| compound | system | method | remark | VBM position with the wurtzite VBM as zero, anion-aligned [eV] | conduction band edge position relative to the wurtzite conduction band edge, aligned at the anions [eV] |
|---|---|---|---|---|---|
| rock salt Al0.67Sc0.33N with P on 2.08% of the anion sites | relaxed lattice parameters and positions (zero stress), one Al₃₂Sc₁₆PN₄₇ SQS, no configurational averaging | HSE06 on r2SCAN+rVV10 geometries | not checked against measurements | 0.75 | -0.73 |